r²SCAN predicts that tetragonal FrCsPtH2 (francium cesium platinum hydride) (space group I4mm, No. 107) has an energy relative to the P4/mmm ordering of -0.168 meV per atom.